Compound, Case, Theory, Remark, Reaction energy (to the separated products) [eV], "Reaction energy (to the separated products, at the best site found) [eV]", "Reaction energy (to the adsorbed products, before desorption) [eV]", Desorption energy of the gaseous product [eV]
amorphous SiO2 with 4.1 OH per nm², "reaction O-H* + O-TaCl4* → (O)2TaCl3* + HCl (later ligand exchange; following O-H* + TaCl5 → O-TaCl4* + HCl; the grafted Ta is bonded to one O and one OH of the surface), 1.45 nm² cell", rev-vdW-DF2//r2SCAN+rVV10, not checked against measurements; one patch of a glass that a learned potential made, 0.75, 0.61, 0.38, 0.37